Simulation summary

tetragonal intermetallic VIr₂Zn (P4/mmm), at 2 GPa by AM05 => mean density of states in a window of roughly ±0.2 eV centred on E_F 0.743 states/eV per atom, ⟨v_F⟩ 5.091 10⁵ m/s
HfCuGe (P-6m2), on the lattice of HfCuSn by HSE06 hybrid DFT => mean density of states in a window of roughly ±0.2 eV centred on E_F 0.356 states/eV per atom